Simulation summary

Compound & Case & Method & Shortest W-Ni distance from the solute [Å] & Shortest W-Al distance from the solute [Å] & Atoms-in-molecules (AIM) charge of the W solute atom [e] & Magnetic moment of the W solute (Hirshfeld) [Bohr magnetons] & V$_{Voronoi}$ of the W solute [Å3] \\
\hline
W on the Ni sublattice at the Σ9 (221)[1$\bar{1}$0] symmetric tilt GB of CsCl-ordered NiAl & most favorable segregation site, 1 solute per 0.74 nm² & r2SCAN & 2.53 & 2.57 & -2.56 & 0.00 & 13.0 \\